Relaxed structures from a DFT study of Ba on Al's site in Ga3AlP4 (P-43m)

They can include metastable forms and reference structures, such as a clean host or a free molecule. Learned potentials proposed many of the starting structures, and made any amorphous part.

A periodic cell (Al5BaGa18P24, charge -1), relaxed in r2SCAN with forces of up to 0.12 eV/Å left:
48
Lattice="-5.4595 -5.4595 5.4595 -5.4595 5.4595 5.4595 -5.4595 0 -10.9189" pbc="T T T"
P -6.815 1.29 -6.903
Ga -8.102 -2.631 -5.465
Al -5.412 0.035 -5.531
Ga -8.197 2.651 -5.54
Ba -10.68 -5.027 -5.154
P -6.732 -1.266 -4.125
P -9.571 1.338 -4.112
P -8.912 -3.465 -3.449
Ga -8.202 -0.012 -2.753
Ga -2.803 -0.029 -2.817
Ga -5.478 2.72 -2.771
Ga -5.489 -2.718 -2.716
Ga -10.992 2.635 -2.718
Ga -10.926 -2.629 -2.634
P -4.1 -1.39 -1.382
P -6.839 1.37 -1.411
P -9.58 4.048 -1.408
P -9.582 -1.257 -1.277
P -12.324 1.291 -1.309
Al -5.464 0.006 -0.078
Ga -8.179 -2.698 -0.022
Ga -8.213 2.703 -0.029
Al -10.946 0.035 0.092
P -9.57 -4.067 1.287
P -12.328 -1.404 1.335
P -6.82 -1.304 1.299
P -4.101 1.306 1.295
P -6.859 4.04 1.348
P -9.569 1.39 1.4
Ga -5.512 -2.718 2.645
Ga -2.784 -0.104 2.693
Ga -8.202 -0.017 2.719
Ga -5.47 2.646 2.67
Ga -13.567 -0.035 2.813
P -7.059 -3.944 3.823
P -4.038 3.908 3.955
P -4.155 -1.4 4.103
P -9.622 -1.338 4.071
P -6.844 1.332 4.077
P -12.225 1.35 4.18
Ga -8.257 -2.729 5.375
Al -5.479 -0.017 5.447
Al -10.93 -0.032 5.515
Ga -8.25 2.641 5.453
P -6.819 -1.409 6.766
P -9.578 1.29 6.852
P -6.984 3.868 6.913
Ga -8.19 -0.1 8.18

A periodic cell (Al5BaGa18P24, charge +1), relaxed in r2SCAN:
48
Lattice="-5.4595 -5.4595 5.4595 -5.4595 5.4595 5.4595 -5.4595 0 -10.9189" pbc="T T T"
Ga -8.243 -0.009 -8.043
P -6.769 1.351 -6.837
P -9.513 4.041 -6.804
P -9.576 -1.39 -6.734
Al -5.446 -0.03 -5.5
Ga -8.156 2.717 -5.485
Ga -8.159 -2.761 -5.377
Al -10.929 0.009 -5.413
P -9.518 -4.088 -4.075
P -12.257 -1.372 -4.077
P -6.763 -1.357 -4.088
P -9.494 1.333 -4.099
P -12.583 3.599 -3.61
Ga -2.8 -0.006 -2.898
Ga -10.827 -2.735 -2.733
Ga -13.637 -0.072 -2.663
Ga -8.145 -0.024 -2.733
Ga -10.758 2.579 -2.587
P -6.805 -4.068 -1.375
P -4.01 -1.357 -1.354
P -9.543 -1.324 -1.355
P -6.794 1.377 -1.393
P -9.484 4.092 -1.353
P -12.286 1.307 -1.288
Ga -8.167 -2.699 -0.052
Al -5.422 0.033 -0.064
Ba -0.889 0.02 -0.016
Ga -8.148 2.713 0.004
Al -10.898 -0.024 0.054
P -9.586 -4.05 1.273
P -6.805 -1.292 1.288
P -4.023 1.323 1.319
P -12.288 -1.375 1.367
P -9.522 1.378 1.366
P -6.781 4.063 1.374
Ga -5.346 -2.61 2.609
Ga -10.921 -2.713 2.701
Ga -13.634 0.034 2.704
Ga -8.159 0.029 2.713
Ga -10.876 2.73 2.728
Ga -5.343 2.723 2.736
P -7.2 -3.587 3.589
P -9.611 -1.276 4.058
P -6.767 1.358 4.08
Ga -8.278 -2.556 5.463
Al -10.981 0.018 5.456
Ga -8.231 2.567 5.46
P -9.573 1.273 6.856

A periodic cell (Al5BaGa18P24, charge +1, atomic moments summing to 1 μB), relaxed in r2SCAN with forces of up to 0.17 eV/Å left:
48
Lattice="-5.4595 -5.4595 5.4595 -5.4595 5.4595 5.4595 -5.4595 0 -10.9189" pbc="T T T"
P -6.819 1.329 -6.88
Ga -8.071 -2.68 -5.506
Al -5.439 0.007 -5.523
Ga -8.202 2.709 -5.512
P -6.745 -1.325 -4.107
P -9.53 1.326 -4.118
P -9.142 -3.754 -3.744
Ga -2.797 -0.074 -2.859
Ga -8.157 -0.008 -2.758
Ga -5.448 2.706 -2.77
Ga -13.669 -0.069 -2.699
Ga -10.855 2.6 -2.669
Ga -10.903 -2.634 -2.638
P -4.076 -1.378 -1.377
P -6.805 1.365 -1.407
P -9.539 4.064 -1.381
P -9.524 -1.295 -1.322
P -12.27 1.278 -1.326
Al -5.44 0.023 -0.063
Ga -8.163 -2.713 -0.026
Ga -8.176 2.689 -0.027
Al -10.911 -0.012 0.071
Ba -0.424 0.37 0.386
P -9.568 -4.082 1.273
P -12.28 -1.415 1.345
P -6.804 -1.31 1.289
P -4.064 1.335 1.324
P -6.821 4.037 1.337
P -9.537 1.367 1.364
Ga -5.411 -2.68 2.607
Ga -8.17 -0.004 2.701
Ga -10.892 2.722 2.714
Ga -5.418 2.711 2.72
Ga -13.548 -0.074 2.785
Ga -2.841 -0.055 2.809
P -7.182 -3.753 3.648
P -9.619 -1.305 4.04
P -6.804 1.33 4.067
P -12.241 1.384 4.113
P -4.101 4.046 4.087
P -4.165 -1.413 4.161
Ga -8.295 -2.635 5.408
Ga -8.251 2.602 5.396
Al -10.965 -0.02 5.466
Al -5.499 -0.008 5.493
P -6.836 -1.404 6.816
P -9.582 1.274 6.821
P -7.179 3.638 7.179

A periodic cell (Al5BaGa18P24, charge +3, atomic moments summing to 1 μB), relaxed in r2SCAN with forces of up to 0.19 eV/Å left:
48
Lattice="-5.4595 -5.4595 5.4595 -5.4595 5.4595 5.4595 -5.4595 0 -10.9189" pbc="T T T"
Ga -8.095 -0.033 -8.166
P -6.639 1.257 -6.859
Ga -8.074 2.468 -5.555
Ga -8.083 -2.59 -5.504
Al -5.343 -0.011 -5.41
P -12.129 -1.374 -4.241
P -6.781 -1.278 -4.06
P -9.557 1.377 -4.114
P -9.174 -3.655 -3.696
Ga -10.979 2.707 -2.766
Ga -5.507 -2.663 -2.652
Ga -8.205 0.027 -2.705
Ga -2.842 0.051 -2.688
Ga -5.552 2.74 -2.74
Ga -10.93 -2.588 -2.63
P -12.373 1.297 -1.399
P -9.609 4.064 -1.397
P -6.825 -4.059 -1.291
P -9.557 -1.257 -1.274
P -4.174 -1.267 -1.259
P -6.869 1.405 -1.324
Ba -15.444 -0.226 -0.177
Ga -8.198 -2.676 0.033
Ga -8.309 2.701 -0.02
Al -10.967 0.064 0.05
Al -5.562 0.091 0.105
P -12.386 -1.37 1.282
P -7.036 4.164 1.307
P -9.578 -4.01 1.39
P -1.507 -1.458 1.363
P -6.865 -1.32 1.447
P -9.638 1.417 1.429
P -3.897 1.649 1.634
Ga -8.332 -0.028 2.747
Ga -6.004 2.753 2.747
Ga -5.505 -2.728 2.78
Ga -13.594 -0.035 2.839
P -3.8 3.238 3.238
P -6.925 -4.08 4.082
P -9.668 -1.369 4.106
P -4.072 -1.35 4.061
P -7.006 1.295 4.161
Ga -8.163 -2.646 5.377
Al -5.39 0.062 5.379
Al -10.976 -0.014 5.498
Ga -8.348 2.715 5.489
P -9.643 1.326 6.874
Ga -8.099 -0.085 7.917

A periodic cell (Al5BaGa18P24, atomic moments summing to 0.5 μB), relaxed in r2SCAN with forces of up to 0.18 eV/Å left:
48
Lattice="-5.4595 -5.4595 5.4595 -5.4595 5.4595 5.4595 -5.4595 0 -10.9189" pbc="T T T"
Ga -8.259 -0.029 -8.071
P -6.789 1.34 -6.863
P -9.475 4.012 -6.834
P -9.592 -1.382 -6.729
Al -5.459 -0.021 -5.516
Ga -8.141 2.698 -5.479
Ga -8.138 -2.745 -5.409
Al -10.935 0.004 -5.403
P -12.27 -1.375 -4.074
P -6.759 -1.356 -4.091
P -9.502 1.337 -4.091
P -9.453 -4.052 -4.035
P -12.648 3.58 -3.602
Ga -2.8 0 -2.877
Ga -10.835 -2.728 -2.727
Ga -13.626 -0.049 -2.675
Ga -8.14 -0.016 -2.735
Ga -10.803 2.597 -2.606
P -6.805 -4.055 -1.367
P -4.026 -1.357 -1.357
P -9.529 -1.33 -1.355
P -6.787 1.388 -1.403
P -9.497 4.086 -1.355
P -12.254 1.29 -1.277
Al -5.422 0.048 -0.069
Ga -8.16 -2.694 -0.025
Ba -0.782 0.048 0.004
Ga -8.156 2.707 -0.002
Al -10.895 -0.042 0.059
P -9.594 -4.071 1.26
P -6.778 -1.279 1.28
P -4.03 1.338 1.321
P -12.272 -1.388 1.377
P -9.523 1.363 1.365
P -6.8 4.061 1.37
Ga -5.371 -2.627 2.628
Ga -10.894 -2.717 2.703
Ga -13.61 0.018 2.729
Ga -8.146 0.018 2.714
Ga -10.868 2.731 2.726
Ga -5.365 2.714 2.731
P -7.257 -3.571 3.566
P -9.616 -1.264 4.067
P -6.778 1.357 4.095
Ga -8.274 -2.572 5.448
Al -10.992 0.016 5.461
Ga -8.241 2.587 5.47
P -9.593 1.271 6.848

A periodic cell (Al5BaGa18P24, charge +2, atomic moments summing to 0.5 μB), relaxed in r2SCAN with forces of up to 0.23 eV/Å left:
48
Lattice="-5.4595 -5.4595 5.4595 -5.4595 5.4595 5.4595 -5.4595 0 -10.9189" pbc="T T T"
Ga -8.064 -0.089 -8.198
P -6.66 1.246 -6.861
Ga -8.097 2.464 -5.556
Ga -8.096 -2.593 -5.506
Al -5.345 -0.005 -5.415
P -6.78 -1.281 -4.061
P -9.57 1.371 -4.104
P -9.185 -3.653 -3.687
Ga -11.028 2.7 -2.762
Ga -8.211 0.025 -2.708
Ga -2.814 0.1 -2.666
Ga -5.553 2.739 -2.738
Ga -5.495 -2.651 -2.639
Ga -10.952 -2.595 -2.628
P -12.379 1.279 -1.387
P -9.619 4.051 -1.394
P -6.828 -4.06 -1.291
P -9.568 -1.26 -1.277
P -6.873 1.406 -1.326
P -4.146 -1.262 -1.248
Ba -15.459 -0.188 -0.212
Ga -8.203 -2.67 0.035
Ga -8.311 2.707 -0.011
Al -10.976 0.056 0.058
Al -5.554 0.097 0.093
P -12.393 -1.379 1.285
P -7.041 4.164 1.321
P -9.582 -4.014 1.39
P -6.864 -1.297 1.425
P -9.644 1.414 1.432
P -3.877 1.634 1.628
Ga -5.541 -2.708 2.769
Ga -13.608 -0.039 2.839
Ga -8.332 -0.028 2.75
Ga -6.005 2.743 2.755
P -3.806 3.223 3.23
P -4.071 -1.344 4.048
P -6.86 -4.075 4.098
P -9.671 -1.372 4.109
P -7.016 1.292 4.172
Ga -8.144 -2.663 5.352
Al -5.388 0.051 5.375
Al -10.978 -0.017 5.508
Ga -8.316 2.732 5.546
P -6.682 -1.37 6.678
P -6.858 4.022 6.773
P -9.654 1.332 6.875
Ga -8.108 -0.08 7.915

A periodic cell (Al5BaGa18P24, charge +2, atomic moments summing to 0.5 μB), relaxed in r2SCAN with forces of up to 0.16 eV/Å left:
48
Lattice="-5.4595 -5.4595 5.4595 -5.4595 5.4595 5.4595 -5.4595 0 -10.9189" pbc="T T T"
P -6.782 1.266 -6.825
Ga -8.128 -2.588 -5.437
Al -5.401 -0.008 -5.415
Ga -8.125 2.567 -5.446
P -9.595 1.343 -4.079
P -4.114 1.383 -4.063
P -6.794 -1.297 -4.036
P -9.187 -3.611 -3.564
Ga -5.48 -2.731 -2.695
Ga -8.221 0.016 -2.684
Ga -2.758 0.013 -2.7
Ga -10.944 2.674 -2.672
Ga -5.505 2.711 -2.704
Ga -11.035 -2.605 -2.589
P -4.125 -1.376 -1.369
P -9.576 -1.301 -1.265
P -12.364 1.329 -1.302
P -6.858 1.36 -1.339
P -9.579 4.068 -1.342
P -6.781 -4.06 -1.243
Al -5.507 -0.055 -0.018
Ga -8.228 2.689 0.022
Ga -8.216 -2.715 0.063
Al -10.957 0.026 0.083
Ba -15.558 -0.114 0.174
P -4.128 1.31 1.298
P -12.361 -1.365 1.377
P -6.858 -1.356 1.395
P -9.593 1.369 1.414
P -6.895 4.092 1.364
P -1.636 -1.587 1.547
Ga -5.627 2.592 2.605
Ga -8.249 -0.037 2.746
Ga -2.824 0.017 2.749
Ga -5.56 -2.76 2.769
Ga -13.552 -0.009 2.924
P -3.805 3.603 3.651
P -6.878 -4.134 4.121
P -9.613 -1.375 4.107
P -4.144 -1.397 4.113
P -6.882 1.316 4.103
Ga -8.23 -2.765 5.407
Al -5.472 0.003 5.447
Ga -8.293 2.66 5.411
Al -10.922 -0.042 5.518
P -6.822 -1.4 6.768
P -9.61 1.347 6.88
Ga -8.155 -0.015 8.097

A periodic cell (Al5BaGa18P24, charge -1), relaxed in r2SCAN:
48
Lattice="-5.4595 -5.4595 5.4595 -5.4595 5.4595 5.4595 -5.4595 0 -10.9189" pbc="T T T"
P -6.809 1.292 -6.854
P -9.469 3.923 -6.88
P -9.58 -1.408 -6.76
Al -5.429 0.002 -5.501
Ga -8.166 2.651 -5.472
Ga -8.083 -2.679 -5.405
Al -10.916 -0.019 -5.43
P -4.126 1.358 -4.156
P -12.247 -1.407 -4.093
P -6.733 -1.305 -4.073
P -9.542 1.328 -4.071
P -12.387 3.866 -3.95
P -9.127 -3.736 -3.648
Ga -2.797 -0.054 -2.79
Ga -5.456 -2.738 -2.678
Ga -13.623 -0.099 -2.678
Ga -8.179 -0.02 -2.713
Ga -10.932 2.632 -2.669
Ga -10.882 -2.674 -2.607
P -6.817 1.379 -1.385
P -9.543 4.04 -1.351
P -6.785 -4.097 -1.265
P -4.067 -1.406 -1.33
P -9.559 -1.287 -1.261
P -12.281 1.294 -1.278
Al -5.441 0.025 -0.065
Ga -8.18 -2.712 0.026
Ga -8.183 2.699 0.021
Al -10.918 0.012 0.113
P -6.798 -1.276 1.3
P -4.072 1.297 1.339
P -12.293 -1.406 1.383
P -9.545 1.376 1.428
P -6.821 4.037 1.4
Ga -10.905 -2.738 2.722
Ga -5.467 -2.664 2.652
Ga -2.75 -0.114 2.745
Ga -5.42 2.652 2.732
Ga -13.57 -0.052 2.832
Ga -8.18 -0.017 2.755
P -7.317 -3.642 3.605
P -9.636 -1.295 4.121
P -6.818 1.33 4.118
Ba -5.555 -4.942 5.484
Ga -8.288 -2.661 5.46
Al -10.951 0.004 5.545
Ga -8.213 2.632 5.519
P -9.568 1.282 6.903

A periodic cell (Al5BaGa18P24, charge -1), relaxed in r2SCAN with forces of up to 0.15 eV/Å left:
48
Lattice="-5.4595 -5.4595 5.4595 -5.4595 5.4595 5.4595 -5.4595 0 -10.9189" pbc="T T T"
Ga -8.188 -0.025 -8.188
P -8.948 3.452 -7.395
P -9.55 -1.367 -6.805
P -6.744 1.276 -6.814
Al -10.872 0.017 -5.487
Al -5.408 -0.034 -5.458
Ga -8.149 -2.659 -5.366
Ga -8.088 2.617 -5.413
P -12.191 -1.357 -4.163
P -9.568 1.379 -4.061
P -4.152 1.39 -4.111
P -6.775 -1.304 -4.042
P -12.358 3.995 -3.986
P -9.356 -3.865 -3.8
Ga -13.527 -0.024 -2.806
Ga -5.472 -2.723 -2.68
Ga -8.214 0.014 -2.697
Ga -2.803 0.042 -2.741
Ga -10.975 2.708 -2.67
Ga -5.481 2.748 -2.698
Ga -10.917 -2.672 -2.64
P -4.078 -1.395 -1.352
P -6.836 1.375 -1.355
P -6.801 -4.06 -1.258
P -9.574 -1.293 -1.274
P -12.305 1.336 -1.271
P -9.531 4.051 -1.336
Ba -15.97 -0.093 -0.376
Al -5.465 -0.026 -0.066
Ga -8.215 -2.702 0.043
Ga -8.183 2.715 0.043
Al -10.93 0.023 0.094
P -6.848 -1.286 1.338
P -4.112 1.279 1.289
P -12.313 -1.344 1.418
P -9.565 1.387 1.427
P -6.848 4.1 1.414
Ga -5.53 -2.65 2.715
Ga -5.475 2.627 2.659
Ga -13.613 0.037 2.849
Ga -8.211 0.009 2.775
P -7.084 -3.858 3.92
P -9.626 -1.305 4.139
P -6.836 1.374 4.123
Ga -8.254 -2.677 5.483
Al -10.948 0.019 5.537
Ga -8.205 2.705 5.545
P -9.593 1.342 6.902

A periodic cell (Al5BaGa18P24, charge -1), relaxed in r2SCAN with forces of up to 0.12 eV/Å left:
48
Lattice="-5.4595 -5.4595 5.4595 -5.4595 5.4595 5.4595 -5.4595 0 -10.9189" pbc="T T T"
P -6.814 1.299 -6.866
P -9.475 3.948 -6.866
P -9.582 -1.419 -6.755
Al -5.452 -0.024 -5.53
Ga -8.162 2.664 -5.479
Ga -8.107 -2.721 -5.399
Al -10.921 -0.023 -5.44
P -4.153 1.35 -4.196
P -12.247 -1.407 -4.097
P -6.744 -1.336 -4.086
P -9.535 1.322 -4.088
P -12.417 3.816 -3.903
P -9.282 -3.931 -3.839
Ga -2.813 -0.041 -2.827
Ga -10.851 -2.716 -2.658
Ga -13.627 -0.096 -2.685
Ga -8.168 -0.026 -2.737
Ga -10.908 2.613 -2.665
P -6.812 1.38 -1.408
P -9.528 4.037 -1.367
P -6.801 -4.075 -1.298
P -4.053 -1.405 -1.343
P -9.548 -1.313 -1.308
P -12.276 1.286 -1.291
Al -5.434 0.034 -0.088
Ga -8.185 -2.705 0.013
Ga -8.176 2.697 0.008
Al -10.916 -0.014 0.075
P -6.794 -1.263 1.273
P -4.056 1.298 1.318
P -12.285 -1.403 1.372
P -9.542 1.362 1.395
P -6.816 4.038 1.389
Ga -5.459 -2.653 2.64
Ga -10.901 -2.735 2.699
Ga -8.177 -0.014 2.736
Ga -5.396 2.663 2.726
Ga -2.761 -0.119 2.762
Ga -13.57 -0.035 2.805
Ga -10.9 2.716 2.758
P -7.452 -3.493 3.455
P -9.658 -1.272 4.099
P -6.811 1.333 4.1
Ba -5.833 -5.017 5.333
Ga -8.302 -2.618 5.446
Al -10.977 0.018 5.523
Ga -8.215 2.616 5.516
P -9.587 1.275 6.892

A periodic cell (Al11BaGa36P48, charge -1), relaxed in r2SCAN with forces of up to 0.15 eV/Å left:
96
Lattice="5.4595 10.9189 5.4595 5.4595 5.4595 -10.9189 -5.4595 10.9189 -5.4595" pbc="T T T"
Ba 0.429 16.544 -15.923
P 1.343 15.014 -12.314
Al 0.029 10.917 -10.924
Ga 2.722 13.652 -10.937
Al -0.003 16.383 -10.934
Al 5.514 16.361 -10.861
Ga 2.733 19.118 -10.914
Al 5.456 21.842 -10.917
P 4.077 9.546 -9.56
P 1.369 12.29 -9.561
P 6.82 12.264 -9.556
P -1.37 15.022 -9.564
P 4.095 15.001 -9.561
P 1.363 17.743 -9.559
P 6.839 17.735 -9.533
P 4.092 20.48 -9.54
Ga 2.726 10.92 -8.191
Ga -0.008 13.643 -8.206
Ga 5.452 13.629 -8.189
Ga 2.74 16.372 -8.201
Ga 8.201 16.381 -8.175
Ga 5.467 19.106 -8.191
Ga 2.721 21.839 -8.175
Ga 8.174 21.848 -8.2
Ga 5.385 24.515 -8.164
Ga 5.459 8.3 -8.087
P 1.373 14.997 -6.857
P 4.077 6.818 -6.841
P 1.352 9.563 -6.828
P -1.383 12.277 -6.844
P 4.089 12.273 -6.814
P 6.815 14.993 -6.835
P 4.107 17.734 -6.832
P 1.362 20.466 -6.822
P 6.809 20.501 -6.843
P 4.08 23.16 -6.765
P 6.807 9.655 -6.714
Ga 2.71 8.183 -5.467
Al -0.017 10.925 -5.461
Ga 2.727 13.646 -5.465
Ga 8.113 13.573 -5.452
Ga -2.628 13.757 -5.461
Al 0.077 16.41 -5.505
Al 5.468 16.363 -5.461
Ga 2.768 19.123 -5.469
Ga 8.164 19.111 -5.508
Al -0.012 5.457 -5.427
Al 5.413 10.947 -5.378
P 1.42 17.728 -4.156
P 1.356 6.829 -4.092
P 4.059 9.536 -4.084
P -1.394 9.554 -4.114
P 1.357 12.287 -4.096
P 4.094 15.006 -4.095
P -1.255 15.115 -4.111
P 6.825 17.739 -4.101
P 4.164 20.471 -4.137
P 6.76 12.268 -4.037
P 9.298 14.804 -3.932
P -3.441 12.965 -3.443
Ga 0.007 19.037 -2.803
Ga 2.765 21.797 -2.802
Ga 2.725 5.461 -2.733
Ga -0.015 8.194 -2.736
Ga 5.454 8.186 -2.731
Ga 2.713 10.913 -2.719
Ga 0.004 13.662 -2.723
Ga 5.447 13.664 -2.688
Ga 8.114 16.335 -2.688
Ga -2.719 16.367 -2.718
Ga 2.74 16.38 -2.735
Ga 5.468 19.097 -2.739
Ga -2.614 10.944 -2.613
P 1.512 20.28 -1.607
P 1.359 4.088 -1.38
P -1.367 6.821 -1.369
P 4.101 6.818 -1.371
P 1.358 9.543 -1.36
P 4.082 12.276 -1.352
P 1.377 15.023 -1.361
P -1.367 17.742 -1.367
P 4.147 17.704 -1.375
P -1.261 12.286 -1.261
P 6.777 15.011 -1.29
Ga 2.748 19.063 -0.073
Al -0.004 5.442 -0.003
Ga 2.729 8.171 -0.002
Al 5.455 10.906 0.009
Ga 2.723 13.644 0.013
Ga 8.177 13.639 0.013
P 4.084 9.537 1.359
P 6.813 12.282 1.366
P 4.07 15.041 1.354
P 1.354 17.765 1.355
Ga 5.41 13.655 2.707
P 4.022 12.355 4.02

A periodic cell (Al11BaGa36P48, charge +1), relaxed in r2SCAN:
96
Lattice="5.4595 10.9189 5.4595 5.4595 5.4595 -10.9189 -5.4595 10.9189 -5.4595" pbc="T T T"
Ga 0.121 13.527 -13.516
P 1.409 15.032 -12.272
Ga 2.651 8.359 -10.944
Al -0.017 10.925 -10.857
Ga -2.712 13.642 -10.887
Ga 2.752 13.642 -10.907
Al 0.015 16.366 -10.909
Ga 2.73 19.108 -10.927
Al 5.468 21.835 -10.908
P 4.12 9.556 -9.553
P 1.374 17.745 -9.559
P 6.734 17.785 -9.637
P 4.08 20.487 -9.558
P 1.377 12.293 -9.546
P -1.352 15.018 -9.545
P 4.105 15.012 -9.541
Ga 0.033 8.189 -8.193
Ga 5.541 8.177 -8.209
Ga -2.7 10.878 -8.154
Ga 2.745 10.925 -8.191
Ga 0.008 13.643 -8.176
Ga 5.483 13.647 -8.19
Ga 2.73 16.376 -8.188
Ga 0.008 19.1 -8.189
Ga 5.422 19.12 -8.192
Ga 2.722 21.814 -8.164
Ga 2.638 5.464 -8.03
P 6.742 20.562 -6.862
P 4.127 6.826 -6.823
P 1.391 9.552 -6.83
P 6.826 9.573 -6.812
P -1.349 12.283 -6.816
P 4.108 12.294 -6.824
P 1.373 15.012 -6.827
P 6.876 15.036 -6.813
P 4.096 17.742 -6.82
P 1.36 20.46 -6.812
P 4.078 23.155 -6.762
Ga -2.71 8.224 -5.508
Ga 2.732 8.177 -5.459
Al 0.013 10.913 -5.463
Al 5.412 10.875 -5.467
Ga 2.731 13.649 -5.461
Al 0.014 16.377 -5.469
Al 5.467 16.382 -5.466
Ba 10.009 16.366 -5.454
Al -0.023 5.513 -5.449
Ga 8.092 13.49 -5.448
Ga -2.701 13.636 -5.421
Ga 2.737 19.105 -5.449
P 1.369 6.828 -4.087
P 4.077 9.533 -4.08
P -1.357 9.559 -4.104
P 6.734 12.207 -4.05
P -4.068 12.298 -4.116
P 1.367 12.289 -4.099
P -1.339 15.036 -4.094
P 4.1 15.025 -4.107
P 1.366 17.737 -4.113
P 6.88 17.732 -4.126
P 4.113 20.452 -4.087
P 9.167 14.515 -3.582
Ga 0.167 2.853 -2.839
Ga -2.73 10.955 -2.774
Ga -2.718 5.485 -2.732
Ga 2.754 5.477 -2.724
Ga 0.002 8.202 -2.736
Ga 2.72 10.921 -2.732
Ga 0.003 13.652 -2.734
Ga 5.422 13.651 -2.725
Ga -2.714 16.377 -2.726
Ga 2.736 16.392 -2.743
Ga 0.077 19.127 -2.716
P -1.348 6.827 -1.366
P 4.108 6.836 -1.358
P 1.366 9.556 -1.367
P -1.372 12.291 -1.378
P 4.087 12.28 -1.363
P 1.367 15.035 -1.379
P 4.114 17.75 -1.391
P -1.339 17.75 -1.36
P 1.394 20.482 -1.369
P 1.416 4.124 -1.337
P 6.747 14.975 -1.282
Al 0.012 5.471 0
Ga 2.736 8.194 -0.002
Al -0.044 10.902 -0.043
Al 5.464 10.926 -0.003
Ga 2.72 13.659 -0.031
P 4.081 15.034 1.34
P 1.4 17.751 1.336
P 1.383 6.827 1.369
P 4.115 9.556 1.367
P 6.865 12.251 1.363
Ga 2.646 10.942 2.565
P 3.76 12.786 3.589

A periodic cell (Al11BaGa36P48, atomic moments summing to 0.5 μB), relaxed in r2SCAN:
96
Lattice="5.4595 10.9189 5.4595 5.4595 5.4595 -10.9189 -5.4595 10.9189 -5.4595" pbc="T T T"
Ga 2.728 10.933 -13.645
Ga 0.071 13.534 -13.526
P 1.388 15.024 -12.275
P 4.082 17.755 -12.295
Al 5.41 16.37 -10.961
Ga 2.638 8.33 -10.939
Al -0.032 10.923 -10.86
Ga 2.739 13.646 -10.909
Al 0.001 16.369 -10.917
Ga 2.721 19.111 -10.924
Al 5.46 21.845 -10.91
P 4.106 9.557 -9.555
P -1.364 15.016 -9.55
P 1.361 17.745 -9.557
P 6.729 17.769 -9.636
P 4.075 20.489 -9.56
P 1.369 12.288 -9.549
P 4.098 15.014 -9.545
Ga 0.018 8.189 -8.194
Ga 5.528 8.193 -8.198
Ga -2.704 10.889 -8.177
Ga 2.737 10.923 -8.189
Ga 0.003 13.645 -8.185
Ga 5.471 13.647 -8.186
Ga 2.729 16.38 -8.19
Ga 0.001 19.106 -8.186
Ga 5.431 19.124 -8.196
Ga 2.717 21.83 -8.168
Ga 2.64 5.447 -8.052
P 4.115 6.829 -6.83
P 1.374 9.556 -6.828
P 6.819 9.583 -6.805
P -1.356 12.289 -6.824
P 4.096 12.291 -6.821
P 1.365 15.016 -6.832
P 6.853 15.027 -6.811
P 4.098 17.744 -6.826
P 1.356 20.468 -6.812
P 6.735 20.56 -6.843
P 4.073 23.152 -6.747
Al -0.043 5.516 -5.457
Ga -2.707 8.201 -5.495
Ga 2.722 8.175 -5.464
Al -0.001 10.917 -5.462
Al 5.4 10.877 -5.454
Ga 2.726 13.652 -5.46
Al 0.01 16.38 -5.471
Al 5.46 16.38 -5.46
Ba 10.135 16.366 -5.461
Ga 2.734 19.106 -5.455
Ga 2.725 2.731 -5.445
Ga 8.09 13.51 -5.435
Ga -2.699 13.654 -5.429
P 1.358 6.828 -4.095
P 4.062 9.528 -4.083
P -1.364 9.559 -4.097
P 6.723 12.207 -4.063
P -4.031 12.337 -4.079
P 1.361 12.288 -4.1
P -1.341 15.045 -4.092
P 4.094 15.019 -4.099
P 1.366 17.733 -4.121
P 6.859 17.731 -4.112
P 4.109 20.451 -4.092
P 9.138 14.515 -3.589
Ga 0.083 2.844 -2.831
Ga -2.732 10.949 -2.753
Ga 2.738 5.473 -2.731
Ga -0.002 8.196 -2.735
Ga 2.713 10.917 -2.728
Ga 5.427 13.648 -2.713
Ga -0.002 13.655 -2.732
Ga -2.722 16.385 -2.725
Ga 2.729 16.387 -2.739
Ga 0.066 19.116 -2.729
P 1.395 4.111 -1.356
P -1.36 6.829 -1.363
P 4.1 6.831 -1.363
P 1.357 9.553 -1.362
P 4.076 12.277 -1.353
P 1.359 15.031 -1.372
P -1.35 17.757 -1.362
P 4.108 17.753 -1.399
P 1.438 20.442 -1.405
P 6.734 15.002 -1.282
Al 0.004 5.461 -0.006
Ga 2.731 8.19 0.001
Al 5.456 10.924 0.009
Ga 2.717 13.664 -0.009
P 4.073 15.075 1.322
P 1.367 6.826 1.365
P 4.098 9.555 1.373
P 6.843 12.27 1.37
P 1.385 17.752 1.351
Ga 2.632 10.941 2.594
P 3.687 12.786 3.595
